Relaxed structures from a DFT study of these cases:
- an N dangling bond (backed by three Ga) with added F near the interface of Si3N4 on the polar faces of Al0.25Ga0.75N
- an N dangling bond (backed by three Ga) near the interface of Si3N4 on the polar faces of Al0.25Ga0.75N

They can include metastable forms and reference structures, such as a clean host or a free molecule. Learned potentials proposed many of the starting structures, and made any amorphous part.

A periodic cell (Al20FGa55H20N146Si50, charge -4), relaxed in r2SCAN:
292
Lattice="11.4786 0 0 -0.4415 11.4701 0 -0.3003 -0.2072 23.7841" pbc="T T T"
N 10.203 1.177 0.461
N 0.077 6.606 0.551
N 9.174 4.372 0.691
N 6.993 1.965 0.785
N 3.834 2.697 0.829
N 0.755 3.507 0.838
N 6.103 5.009 0.761
N 2.146 8.883 0.834
N 10.587 9.661 0.812
N 4.314 11.064 0.771
N 1.648 0.402 0.94
N 3.122 5.79 0.946
N 5.264 8.023 0.891
N 7.499 10.395 0.978
Ga 8.746 2.484 1.233
N 8.373 7.331 1.238
Al 0.409 1.661 1.34
Ga 10.137 7.833 1.329
Al 9.272 10.936 1.304
Ga 6.567 0.241 1.382
Ga 3.373 0.876 1.43
Ga 5.698 3.182 1.387
Ga 2.585 4.085 1.447
Ga 10.947 4.869 1.394
Ga 7.857 5.582 1.449
Al 4.791 6.255 1.436
Ga 1.806 7.031 1.372
Al 0.849 10.168 1.397
Ga 7.048 8.573 1.492
Ga 3.932 9.306 1.476
N 8.803 2.495 3.244
N 9.245 10.928 3.225
N 6.54 0.2 3.341
N 0.367 1.746 3.26
N 5.661 3.309 3.347
N 10.975 4.838 3.31
N 10.191 7.854 3.334
N 0.884 10.077 3.312
N 3.502 0.948 3.373
N 2.584 4.049 3.395
N 7.822 5.477 3.406
N 4.84 6.319 3.365
N 1.765 7.101 3.368
N 6.928 8.636 3.446
N 3.904 9.314 3.403
Ga 8.353 7.335 3.824
Ga 1.697 0.439 3.909
Ga 10.104 1.228 3.933
Ga 7.004 2.004 3.91
Al 3.061 5.822 3.917
Ga 10.571 9.644 3.933
Ga 3.91 2.746 3.98
Ga 0.81 3.514 3.955
Ga 9.209 4.268 3.954
Al 6.096 5.04 3.979
Ga -0.005 6.602 4.001
Al 5.231 8.078 4
Al 2.151 8.85 3.982
Ga 7.461 10.421 3.951
Ga 4.362 11.135 4.013
N 3.002 5.843 5.841
N 8.344 7.365 5.844
N 1.699 0.463 5.877
N 10.098 1.232 5.883
N 6.99 1.962 5.882
N 3.9 2.753 5.916
N 0.782 3.548 5.906
N 9.266 4.293 5.905
N 6.101 5.044 5.862
N 5.191 8.134 5.879
N 2.171 8.851 5.881
N 10.544 9.663 5.882
N 7.429 10.466 5.909
N -0.016 6.552 5.951
N 4.376 11.133 5.963
Al 6.553 0.22 6.524
Ga 0.386 1.743 6.545
Ga 8.758 2.501 6.516
Ga 5.673 3.26 6.54
Ga 2.576 4.05 6.525
Al 10.99 4.801 6.527
Ga 7.885 5.578 6.46
Ga 4.774 6.331 6.512
Al 1.729 7.098 6.495
Ga 10.104 7.872 6.503
Ga 6.993 8.638 6.469
Al 3.898 9.372 6.515
Ga 0.839 10.144 6.542
Ga 9.215 10.921 6.54
Ga 3.459 0.969 6.563
N 6.538 0.241 8.415
N 10.991 4.8 8.42
N 7.835 5.575 8.402
N 1.726 7.108 8.38
N 6.945 8.641 8.423
N 3.915 9.346 8.393
N 3.416 1.019 8.505
N 0.407 1.72 8.496
N 8.746 2.514 8.455
N 5.632 3.303 8.484
N 2.611 4.014 8.475
N 4.818 6.346 8.458
N 10.104 7.921 8.454
N 0.848 10.191 8.495
N 9.213 10.927 8.486
Ga 9.191 4.325 9.027
Al 6.104 5.068 9.029
Ga -0.041 6.617 9.025
Ga 8.312 7.379 9.009
Al 5.218 8.123 9.027
Ga 10.086 1.251 9.111
Ga 6.964 2.013 9.126
Al 3.901 2.765 9.146
Ga 0.845 3.522 9.14
Ga 3.021 5.82 9.098
Ga 2.159 8.874 9.12
Ga 7.418 10.429 9.078
Ga 4.303 11.161 9.086
Al 1.706 0.463 9.155
Ga 10.564 9.705 9.188
N 6.134 5.105 10.886
N 8.342 7.414 10.921
N 5.206 8.14 10.912
N 1.558 0.436 11.001
N 10.036 1.32 11.044
N 3.915 2.829 11.004
N 9.181 4.331 10.954
N 2.954 5.865 11.028
N -0.023 6.655 10.95
N 7.432 10.44 11.026
N 4.281 11.062 10.975
N 7.01 2.01 11.09
N 0.807 3.504 11.13
N 2.175 8.828 11.088
N 10.544 9.747 11.2
Ga 10.966 4.873 11.526
Ga 4.775 6.333 11.55
Ga 6.423 0.182 11.612
Al 0.339 1.7 11.64
Al 8.755 2.592 11.589
Ga 7.846 5.654 11.564
Ga 10.094 7.913 11.612
Ga 6.978 8.638 11.564
Al 3.928 9.34 11.611
Ga 5.649 3.333 11.683
Al 1.673 7.086 11.68
Ga 9.131 11.036 11.733
Ga 2.627 4.049 11.791
Ga 0.94 10.166 11.858
Ga 3.351 0.97 12.053
H 0.183 1.485 13.219
N 8.969 2.934 13.394
N 5.698 11.191 13.431
N 5.75 3.754 13.532
N 10.793 5.205 13.458
N 8.081 5.785 13.49
N 4.838 6.35 13.45
N 9.99 7.822 13.51
N 6.999 8.339 13.47
N 1.393 7.144 13.552
N 4.014 8.834 13.581
N 2.944 4.336 13.664
H 6.622 4.263 13.666
N 9.067 -0.043 13.787
H 4.643 1.864 13.805
H -0.018 4.532 13.871
Si 9.147 4.561 13.931
N 1.472 9.791 13.856
H 4.16 9.793 13.932
Si 8.392 7.424 14.021
Si 5.445 7.776 14.045
Si 4.561 4.816 14.146
Si -0.211 6.845 14.129
H 0.445 2.616 14.292
Si 2.365 8.356 14.322
H 9.385 10.96 14.332
Si 5.553 0.998 14.488
Si 8.801 1.688 14.547
Si 7.023 11.046 14.472
N 0.55 3.363 14.993
N 7.232 1.272 15.077
Si 2.184 3.881 15.105
Si 0.84 10.563 15.163
N 1.477 0.763 15.429
N 9.208 4.322 15.598
N 10.623 10.606 15.616
N 3.343 2.688 15.698
N 8.466 7.828 15.74
N 4.609 0.279 15.848
N 10.062 1.811 15.775
N 5.674 7.666 15.758
N 6.625 10.141 15.847
N 4.65 4.858 15.918
N -0.382 6.795 15.888
Si 10.61 3.43 16.012
N 2.799 8.04 16.016
Si -0.144 0.776 16.18
Si 3.005 1.128 16.152
H 9.069 5.114 16.211
N 1.92 5.223 16.27
Si 7.038 8.551 16.328
Si 4.534 3.333 16.761
Si 9.81 7.579 16.791
Si 4.357 7.886 16.766
N 1.256 9.984 16.806
Si 5.256 10.774 16.836
H 6.387 1.999 16.863
Si 0.474 5.727 17.029
Si 3.419 5.363 17.061
Si -0.391 10.174 17.241
N 5.678 2.334 17.522
N 11.053 4.174 17.466
Si 2.498 9.127 17.481
N 4.248 9.493 17.471
H 6.833 6.018 17.653
N 2.592 1.311 17.805
N -0.151 0.312 17.91
N 10.271 8.89 17.881
N 6.832 0.1 18.04
N 3.507 3.961 18.034
N 9.408 6.401 17.951
N 4.035 6.667 17.966
N 7.07 8.749 18.026
H 2.008 0.592 18.202
N 0.577 6.71 18.478
H 8.696 2.122 18.562
Si 7.922 5.996 18.647
Si 7.356 10.344 18.738
Si 2.675 2.705 18.779
Si 10.036 3.867 18.902
Si 5.885 1.271 18.981
N 9.614 2.188 18.994
N 8.337 4.419 19.189
N 2.082 8.816 19.218
Si 10.332 0.666 19.302
Si 10.527 6.491 19.286
N 8.946 10.669 19.358
Si 6.487 8.11 19.582
Si 10.025 9.236 19.627
Si 4.267 6.265 19.689
N 4.956 -0.074 19.799
N 1.298 2.998 19.816
Si 1.584 7.235 19.812
N 10.917 4.93 19.94
N 3.796 2.278 19.984
N 5.407 4.881 20.02
N 2.557 5.83 20.132
N 7.484 6.862 20.058
N 4.876 7.912 20.139
N 6.384 2.467 20.195
N 6.611 9.752 20.174
Si 7.097 4.043 20.293
N 9.835 7.694 20.261
N 2.122 0.286 20.375
Si 1.114 4.622 20.465
N -0.054 9.857 20.499
Si 1.691 10.029 20.459
Si 3.754 0.715 20.65
Si 4.884 3.345 20.608
Si 4.787 9.728 20.661
Si 1.114 1.573 20.905
N 10.972 0.928 21.005
H -0.41 10.649 21.044
N 0.709 7.341 21.432
H 0.138 8.186 21.384
Si 8.534 7.382 21.524
N 3.134 9.857 21.54
Si 7.309 10.208 21.731
N 8.314 0.428 21.944
N 7.338 4.277 22.032
N 8.502 9.075 22.012
H 7.506 1.012 22.173
N 0.798 4.803 22.183
N 5.544 10.173 22.248
N 4.05 0.913 22.33
N 4.515 3.588 22.268
N 9.588 5.992 22.256
Si 9.791 1.282 22.365
N 1.657 2.268 22.395
N 10.114 3.037 22.388
H 5.222 6.04 22.379
Si -0.161 6.207 22.51
F 7.237 6.984 22.506
Si 8.953 4.414 22.702
Si 5.749 4.74 22.79
Si 4.056 10.81 22.806
Si 3.417 2.386 22.892
Si 0.368 3.335 22.896
H 1.913 8.648 23.596
H 10.167 9.427 23.572
H 5.015 7.85 23.654
H 7.114 10.023 23.765

A periodic cell (Al20FGa55H20N146Si50, charge -3, net moment 1 μB), relaxed in r2SCAN:
292
Lattice="11.4786 0 0 -0.4415 11.4701 0 -0.3003 -0.2072 23.7841" pbc="T T T"
N 10.206 1.183 0.466
N 0.081 6.613 0.556
N 9.179 4.377 0.695
N 6.998 1.97 0.797
N 3.837 2.701 0.836
N 0.759 3.513 0.844
N 6.106 5.013 0.766
N 2.15 8.888 0.841
N 10.592 9.667 0.819
N 4.319 11.068 0.775
N 5.266 8.027 0.898
N 1.652 0.407 0.954
N 3.125 5.793 0.965
N 7.506 10.399 0.982
Ga 8.753 2.487 1.234
Al 0.413 1.668 1.344
N 8.377 7.335 1.284
Ga 10.146 7.839 1.332
Al 9.278 10.942 1.309
Ga 6.572 0.243 1.381
Ga 3.379 0.88 1.434
Ga 5.701 3.186 1.39
Ga 10.951 4.875 1.398
Al 4.796 6.259 1.441
Ga 1.809 7.038 1.377
Al 0.853 10.173 1.403
Ga 2.587 4.087 1.452
Ga 7.859 5.58 1.452
Ga 7.048 8.582 1.495
Ga 3.935 9.311 1.481
N 9.252 10.931 3.234
N 6.546 0.203 3.347
N 0.372 1.751 3.268
N 8.809 2.497 3.253
N 10.981 4.842 3.318
N 10.203 7.861 3.342
N 0.89 10.082 3.322
N 3.508 0.951 3.383
N 5.665 3.312 3.356
N 2.589 4.051 3.406
N 7.826 5.474 3.413
N 4.847 6.324 3.373
N 1.771 7.107 3.379
N 3.908 9.318 3.412
N 6.929 8.644 3.454
Ga 8.359 7.339 3.797
Ga 1.702 0.443 3.908
Ga 10.11 1.231 3.936
Ga 7.011 2.007 3.908
Al 3.068 5.826 3.914
Ga 10.578 9.649 3.937
Ga 3.915 2.749 3.981
Ga 0.814 3.517 3.958
Ga 9.216 4.27 3.955
Al 6.101 5.043 3.981
Ga 0.002 6.605 4.003
Al 5.236 8.083 4.003
Al 2.156 8.855 3.988
Ga 7.467 10.425 3.952
Ga 4.369 11.138 4.014
N 3.008 5.847 5.847
N 8.351 7.368 5.841
N 1.705 0.466 5.888
N 10.108 1.234 5.895
N 6.997 1.963 5.891
N 3.906 2.755 5.927
N 0.788 3.547 5.919
N 9.273 4.296 5.912
N 6.107 5.046 5.869
N 5.196 8.137 5.889
N 2.177 8.858 5.895
N 10.553 9.666 5.893
N 7.436 10.468 5.916
N -0.009 6.554 5.959
N 4.383 11.136 5.973
Al 6.561 0.221 6.522
Ga 8.768 2.505 6.512
Ga 5.682 3.263 6.532
Ga 2.581 4.057 6.517
Al 10.996 4.804 6.527
Ga 7.894 5.583 6.454
Ga 4.782 6.332 6.509
Al 1.734 7.102 6.492
Ga 10.108 7.873 6.497
Ga 7.003 8.638 6.462
Al 3.906 9.375 6.516
Ga 0.843 10.149 6.548
Ga 9.221 10.922 6.54
Ga 3.466 0.97 6.553
Ga 0.394 1.743 6.552
N 6.543 0.235 8.425
N 10.999 4.8 8.424
N 7.841 5.575 8.404
N 1.734 7.115 8.383
N 6.954 8.641 8.425
N 3.925 9.352 8.406
N 3.425 1.019 8.514
N 0.419 1.714 8.523
N 8.757 2.514 8.457
N 5.639 3.304 8.488
N 2.616 4.021 8.478
N 4.827 6.345 8.464
N 10.111 7.923 8.457
N 0.853 10.201 8.519
N 9.219 10.929 8.494
Ga 9.198 4.329 9.025
Al 6.116 5.068 9.024
Ga -0.035 6.619 9.023
Ga 8.32 7.377 9.005
Al 5.231 8.119 9.02
Ga 10.088 1.249 9.113
Ga 6.979 2.014 9.11
Al 3.906 2.775 9.106
Ga 0.849 3.529 9.136
Ga 3.028 5.83 9.088
Ga 2.164 8.875 9.12
Ga 7.429 10.423 9.077
Ga 4.317 11.158 9.062
Al 1.719 0.465 9.158
Ga 10.563 9.702 9.186
N 6.131 5.08 10.894
N -0.015 6.66 10.949
N 8.347 7.41 10.919
N 5.212 8.144 10.907
N 3.905 2.791 10.992
N 9.189 4.332 10.953
N 2.964 5.862 11.027
N 7.43 10.44 11.033
N 4.261 11.089 10.991
N 1.667 0.463 11.064
N 10.063 1.314 11.054
N 7.028 2.009 11.076
N 0.816 3.509 11.132
N 2.185 8.831 11.09
N 10.557 9.767 11.207
Ga 10.967 4.883 11.531
Ga 4.784 6.328 11.545
Ga 6.455 0.192 11.623
Al 0.35 1.716 11.647
Al 8.776 2.596 11.588
Ga 7.851 5.649 11.579
Ga 10.1 7.916 11.612
Ga 6.988 8.63 11.568
Al 3.934 9.321 11.618
Ga 3.455 0.997 11.708
Ga 5.672 3.314 11.65
Al 1.675 7.088 11.682
Ga 2.613 4.073 11.791
Ga 9.127 11.041 11.764
Ga 0.939 10.14 11.881
H 0.245 1.491 13.221
H 3.607 1.061 13.276
N 8.958 2.944 13.395
N 4.898 6.274 13.441
N 5.651 11.309 13.434
N 10.794 5.213 13.459
N 8.077 5.785 13.496
N 1.392 7.166 13.55
N 9.992 7.828 13.505
N 6.991 8.317 13.458
N 5.638 3.535 13.551
N 4.036 8.798 13.57
N 2.936 4.323 13.656
N 9.035 -0.025 13.792
H 6.592 3.728 13.849
N 1.519 9.831 13.841
H -0.019 4.539 13.88
Si 9.146 4.571 13.938
H 4.214 9.746 13.944
Si 8.393 7.427 14.022
Si 5.463 7.724 14.046
Si -0.212 6.853 14.134
Si 4.559 4.764 14.155
H 0.442 2.627 14.3
Si 2.377 8.364 14.324
H 9.335 10.96 14.348
Si 5.505 1.18 14.478
Si 6.966 11.128 14.491
Si 8.808 1.705 14.566
N 0.545 3.38 14.991
N 7.24 1.324 15.111
Si 2.176 3.887 15.112
Si 0.849 10.573 15.158
N 1.481 0.773 15.419
N 9.206 4.324 15.602
N 10.629 10.61 15.6
N 3.336 2.69 15.691
N 8.465 7.848 15.733
N 4.588 0.306 15.848
N 10.077 1.821 15.773
N 5.677 7.659 15.755
N 6.585 10.155 15.819
N 4.664 4.838 15.911
N -0.384 6.803 15.887
Si 10.613 3.441 16.023
N 2.803 8.046 16.007
Si -0.139 0.778 16.178
Si 2.999 1.132 16.167
H 9.057 5.11 16.222
N 1.927 5.236 16.261
Si 7.031 8.574 16.315
Si 4.528 3.322 16.772
Si 9.803 7.587 16.791
Si 4.36 7.894 16.764
N 1.256 9.985 16.792
Si 5.238 10.795 16.825
H 6.391 2.008 16.879
Si 0.479 5.739 17.03
Si 3.428 5.365 17.056
Si -0.392 10.174 17.231
N 5.676 2.339 17.533
N 11.061 4.187 17.47
Si 2.498 9.135 17.483
N 4.243 9.501 17.462
H 6.833 6.023 17.658
N 2.571 1.329 17.81
N -0.151 0.312 17.901
N 9.406 6.406 17.949
N 10.268 8.897 17.876
N 6.826 0.107 18.032
N 3.5 3.966 18.029
N 4.043 6.668 17.957
N 7.067 8.764 18.014
H 1.994 0.608 18.215
N 0.578 6.721 18.474
H 8.696 2.134 18.576
Si 7.921 6.003 18.653
Si 7.353 10.355 18.734
Si 2.668 2.716 18.79
Si 10.041 3.877 18.909
Si 5.886 1.273 18.987
N 9.623 2.197 18.986
N 8.341 4.426 19.194
N 2.081 8.825 19.214
Si 10.334 0.672 19.299
Si 10.528 6.502 19.284
N 8.945 10.678 19.353
Si 6.487 8.121 19.574
Si 10.023 9.246 19.626
Si 4.27 6.271 19.688
N 4.954 -0.068 19.8
N 1.296 3.009 19.824
Si 1.585 7.244 19.813
N 10.921 4.943 19.943
N 3.797 2.286 19.985
N 5.408 4.886 20.02
N 2.559 5.84 20.129
N 7.483 6.875 20.06
N 4.876 7.92 20.129
N 6.387 2.471 20.2
N 6.611 9.761 20.17
Si 7.1 4.046 20.296
N 9.834 7.703 20.259
N 2.121 0.294 20.377
Si 1.116 4.633 20.472
N -0.055 9.865 20.495
Si 1.691 10.037 20.46
Si 4.886 3.351 20.612
Si 3.754 0.722 20.653
Si 4.787 9.734 20.661
Si 1.114 1.58 20.911
N 10.973 0.934 21.004
H -0.411 10.656 21.041
N 0.709 7.349 21.431
H 0.136 8.192 21.381
Si 8.535 7.391 21.527
N 3.134 9.863 21.54
Si 7.309 10.216 21.729
N 8.315 0.436 21.946
N 7.341 4.283 22.035
N 8.502 9.084 22.012
H 7.506 1.022 22.169
N 0.802 4.812 22.189
N 5.545 10.178 22.247
N 4.051 0.918 22.333
N 4.517 3.595 22.273
N 9.591 6.002 22.26
Si 9.792 1.288 22.364
N 1.658 2.273 22.402
N 10.117 3.044 22.392
H 5.228 6.048 22.384
Si -0.158 6.216 22.513
F 7.248 6.99 22.523
Si 8.957 4.421 22.704
Si 5.752 4.746 22.793
Si 4.058 10.814 22.807
Si 3.419 2.392 22.897
Si 0.371 3.343 22.901
H 1.916 8.655 23.603
H 10.174 9.436 23.577
H 5.015 7.856 23.66
H 7.135 10.026 23.768

A periodic cell (Al20FGa55H20N146Si50, charge -2), relaxed in r2SCAN:
292
Lattice="11.4786 0 0 -0.4415 11.4701 0 -0.3003 -0.2072 23.7841" pbc="T T T"
N 10.206 1.187 0.463
N 0.08 6.617 0.558
N 9.179 4.382 0.697
N 6.998 1.971 0.802
N 3.838 2.703 0.84
N 0.759 3.516 0.846
N 6.103 5.014 0.774
N 2.15 8.887 0.846
N 10.591 9.666 0.821
N 4.319 11.07 0.773
N 5.266 8.027 0.905
N 1.653 0.407 0.956
N 3.124 5.793 0.973
N 7.505 10.398 0.981
Ga 8.753 2.489 1.234
Al 0.413 1.668 1.342
N 8.376 7.333 1.278
Ga 10.143 7.839 1.334
Al 9.277 10.942 1.306
Ga 6.573 0.243 1.383
Ga 3.379 0.88 1.437
Ga 5.701 3.185 1.396
Ga 10.952 4.876 1.401
Al 4.795 6.259 1.45
Ga 1.809 7.037 1.381
Al 0.853 10.172 1.405
Ga 2.587 4.086 1.46
Ga 7.858 5.58 1.457
Ga 7.048 8.58 1.5
Ga 3.935 9.312 1.484
N 9.251 10.925 3.235
N 0.373 1.745 3.27
N 8.81 2.492 3.257
N 10.981 4.836 3.322
N 10.2 7.854 3.347
N 0.89 10.077 3.326
N 6.546 0.197 3.351
N 3.509 0.944 3.388
N 5.665 3.304 3.364
N 2.589 4.044 3.414
N 7.826 5.47 3.418
N 4.847 6.317 3.382
N 1.771 7.101 3.386
N 3.909 9.312 3.417
N 6.93 8.636 3.461
Ga 8.359 7.332 3.804
Ga 1.702 0.437 3.907
Ga 10.112 1.224 3.935
Ga 7.012 2 3.909
Al 3.068 5.819 3.918
Ga 10.578 9.643 3.937
Ga 3.915 2.741 3.985
Ga 0.814 3.51 3.96
Ga 9.216 4.265 3.957
Al 6.102 5.036 3.985
Ga 0.001 6.599 4.005
Al 5.236 8.075 4.008
Al 2.156 8.849 3.991
Ga 7.468 10.418 3.952
Ga 4.369 11.13 4.016
N 1.707 0.454 5.894
N 10.111 1.221 5.899
N 6.999 1.949 5.899
N 3.906 2.741 5.936
N 0.788 3.533 5.926
N 9.273 4.285 5.917
N 6.108 5.031 5.876
N 3.011 5.834 5.856
N 8.35 7.353 5.852
N 5.196 8.12 5.899
N 2.177 8.847 5.902
N 10.554 9.655 5.898
N 7.437 10.455 5.922
N -0.009 6.542 5.964
N 4.383 11.122 5.982
Al 6.562 0.205 6.522
Ga 8.772 2.491 6.507
Ga 5.682 3.249 6.53
Ga 2.581 4.043 6.518
Al 10.997 4.792 6.525
Ga 7.891 5.567 6.458
Ga 4.785 6.313 6.514
Al 1.735 7.088 6.492
Ga 10.11 7.861 6.495
Ga 7.004 8.624 6.461
Al 3.906 9.359 6.517
Ga 0.844 10.139 6.548
Ga 9.222 10.91 6.538
Ga 3.466 0.954 6.555
Ga 0.397 1.729 6.553
N 6.543 0.212 8.434
N 11.001 4.784 8.426
N 7.835 5.552 8.417
N 1.736 7.095 8.387
N 6.954 8.62 8.43
N 3.928 9.327 8.414
N 3.428 0.998 8.527
N 0.425 1.695 8.534
N 8.764 2.497 8.458
N 5.638 3.278 8.496
N 2.618 4.003 8.488
N 4.833 6.312 8.481
N 10.112 7.906 8.46
N 0.855 10.188 8.528
N 9.219 10.912 8.498
Ga 9.203 4.312 9.019
Al 6.118 5.031 9.039
Ga -0.035 6.602 9.017
Ga 8.321 7.356 8.998
Al 5.233 8.089 9.017
Ga 10.093 1.231 9.108
Ga 6.988 1.994 9.088
Al 3.905 2.753 9.1
Ga 0.848 3.513 9.133
Ga 3.028 5.812 9.088
Ga 2.161 8.856 9.114
Ga 7.433 10.399 9.071
Ga 4.316 11.132 9.059
Al 1.724 0.449 9.169
Ga 10.564 9.684 9.179
N 9.195 4.315 10.949
N 6.132 5.003 10.939
N -0.016 6.644 10.946
N 8.345 7.381 10.914
N 5.212 8.09 10.91
N 3.903 2.766 11.003
N 2.965 5.843 11.038
N 7.43 10.411 11.041
N 4.263 11.05 11.002
N 1.687 0.452 11.095
N 10.069 1.296 11.056
N 7.042 1.984 11.064
N 0.817 3.495 11.136
N 2.179 8.808 11.086
N 10.559 9.754 11.209
Ga 10.967 4.87 11.529
Ga 4.786 6.275 11.548
Ga 6.465 0.17 11.584
Al 8.789 2.583 11.579
Ga 5.671 3.233 11.628
Ga 7.864 5.624 11.581
Ga 10.097 7.899 11.602
Ga 6.986 8.595 11.558
Al 3.929 9.269 11.604
Ga 3.475 0.968 11.709
Al 0.353 1.706 11.655
Al 1.668 7.072 11.68
Ga 2.601 4.059 11.784
Ga 9.131 11.024 11.754
Ga 0.94 10.117 11.881
H 0.232 1.503 13.231
H 3.701 1.123 13.285
N 6.085 0.027 13.412
N 8.944 2.951 13.385
N 4.998 6.118 13.447
N 6.973 8.282 13.445
N 10.788 5.21 13.457
N 8.07 5.776 13.499
N 1.384 7.155 13.549
N 9.984 7.823 13.495
N 4.045 8.703 13.552
N 5.559 3.155 13.725
N 2.932 4.293 13.657
N 9.015 0.002 13.803
N 1.544 9.831 13.835
H 6.53 3.41 13.947
H -0.025 4.54 13.88
Si 9.145 4.572 13.94
Si 8.389 7.423 14.017
Si 5.478 7.627 14.041
H 4.248 9.635 13.953
Si -0.223 6.852 14.131
Si 4.533 4.671 14.211
H 0.437 2.644 14.304
Si 2.368 8.348 14.324
Si 5.594 1.355 14.448
H 9.306 10.973 14.364
Si 6.945 11.199 14.478
Si 8.836 1.729 14.568
N 0.535 3.394 15.001
N 7.252 1.4 15.134
Si 2.151 3.917 15.125
Si 0.857 10.585 15.143
N 1.497 0.791 15.389
N 9.195 4.323 15.605
N 10.635 10.635 15.576
N 3.341 2.746 15.697
N 5.673 7.668 15.747
N 8.456 7.872 15.72
N 4.639 0.477 15.755
N 10.088 1.836 15.77
N 6.563 10.19 15.768
N 4.677 4.85 15.938
N -0.396 6.816 15.88
Si 10.607 3.458 16.038
N 2.792 8.047 16.005
Si 2.999 1.184 16.137
Si -0.124 0.796 16.167
H 9.034 5.111 16.222
N 1.922 5.268 16.253
Si 7.021 8.606 16.288
Si 4.357 7.938 16.748
Si 4.509 3.358 16.83
Si 9.792 7.605 16.786
N 1.247 10.001 16.773
Si 5.248 10.877 16.774
H 6.411 2.094 16.926
Si 0.47 5.766 17.03
Si 3.416 5.409 17.062
Si -0.401 10.192 17.215
N 4.218 9.589 17.371
N 11.064 4.211 17.472
Si 2.487 9.162 17.472
N 5.67 2.389 17.566
H 6.835 6.033 17.646
N 2.584 1.357 17.786
N -0.144 0.333 17.884
N 9.404 6.422 17.942
N 10.255 8.919 17.861
N 6.815 0.149 18.009
N 3.467 4.01 18.046
N 4.045 6.713 17.951
N 7.045 8.808 17.984
H 2.028 0.621 18.196
N 0.577 6.75 18.467
Si 7.917 6.019 18.647
H 8.668 2.164 18.662
Si 7.343 10.392 18.716
Si 2.662 2.734 18.798
Si 10.041 3.9 18.915
Si 5.872 1.298 19.004
N 9.632 2.221 18.973
N 8.342 4.447 19.202
N 2.088 8.851 19.199
Si 10.339 0.694 19.289
Si 10.527 6.523 19.28
N 8.94 10.707 19.328
Si 6.487 8.155 19.555
Si 10.013 9.269 19.62
Si 4.272 6.299 19.689
N 4.954 -0.055 19.795
N 1.299 3.026 19.831
Si 1.584 7.27 19.81
N 10.927 4.968 19.94
N 3.819 2.294 19.962
N 5.405 4.906 20.017
N 7.479 6.907 20.04
N 2.561 5.869 20.125
N 4.876 7.955 20.111
N 6.394 2.49 20.214
N 9.832 7.723 20.249
N 6.613 9.792 20.154
Si 7.101 4.068 20.306
N 2.123 0.318 20.362
Si 1.69 10.06 20.449
Si 1.118 4.655 20.476
N -0.056 9.887 20.474
Si 4.887 3.37 20.616
Si 3.755 0.734 20.654
Si 4.787 9.754 20.657
Si 1.111 1.594 20.915
N 10.973 0.947 20.998
H -0.412 10.672 21.03
N 0.706 7.369 21.425
H 0.126 8.208 21.376
Si 8.534 7.415 21.518
N 3.132 9.885 21.53
Si 7.309 10.241 21.72
N 8.313 0.459 21.936
N 7.338 4.305 22.042
N 8.508 9.111 21.989
H 7.505 1.046 22.156
N 0.804 4.827 22.191
N 5.545 10.194 22.239
N 4.052 0.932 22.331
N 4.509 3.61 22.273
N 9.589 6.02 22.255
Si 9.792 1.302 22.363
N 1.659 2.285 22.402
N 10.119 3.059 22.39
H 5.229 6.06 22.394
Si -0.16 6.231 22.514
F 7.245 7.021 22.506
Si 8.957 4.438 22.708
Si 5.748 4.756 22.803
Si 4.058 10.826 22.806
Si 3.418 2.402 22.903
Si 0.372 3.356 22.903
H 1.915 8.653 23.608
H 10.179 9.437 23.579
H 5.015 7.851 23.668
H 7.129 10.022 23.767
